First-principles data

## wurtzite GaN with Zn on 25% of the cation sites and Ge on 25% of the cation sites, stress-free, one quasi-random Ga24Zn12Ge12N48 cell, single domain
r2SCAN results
remark: the same calculation in r2SCAN+rVV10 missed its lab check
piezoelectric tensor component d33: 2.3 pm/V
piezoelectric tensor component d31: -1.2 pm/V
piezoelectric tensor component d15: -2.9 pm/V
effective d33,f of a film clamped by its substrate, along c: 1.69 pm/V